Calculated properties

We ran DFT (r2SCAN) on Sn2InPd (P2_1/m, #11) and found that its energy of formation is -0.19 eV/atom.
We ran r2SCAN+U on Mn3O4F2 (P-1) and found that its energy of formation is -2.17 eV/atom.
When RbI (Fm-3m) is measured, the formation enthalpy is -328 kJ/mol, or -1.7 eV/atom (298 K). When rocksalt RbI (Fm-3m, #225) is calculated with r2SCAN+rVV10, the energy of formation is -1.71 eV/atom.
We ran DFT (r2SCAN) on Pt2PbO4 (P-1, #2) and found that its energy of formation is -0.86 eV/atom.
We ran DFT (r2SCAN) on MgBaSi (P4/nmm, #129) and found that its energy of formation is -0.48 eV/atom.
When Co2ScP2 (I4/mmm, #139) is calculated with DFT (r2SCAN), the energy of formation is -0.98 eV/atom.
When V6W5Mo (Immm) is calculated with DFT (r2SCAN), the energy of formation is -0.09 eV/atom.
When Li7OF5 (Cmcm) is calculated with DFT (r2SCAN), the energy of formation is -2.85 eV/atom.
We ran r2SCAN+rVV10 on CsCdInCl6 (P312) and found that its energy of formation is -1.67 eV/atom.
When AlNi4Ti3 (P4/mmm, #123) is calculated with DFT (r2SCAN), the energy of formation is -0.45 eV/atom.
When ordered Ba0.5Ca0.5Cu5 (Pmmm, #47) is calculated with DFT (r2SCAN), the energy of formation is -0.03 eV/atom.
We ran DFT (r2SCAN) on Au4Ag3Ca2 (Fmmm, #69) and found that its energy of formation is -0.45 eV/atom.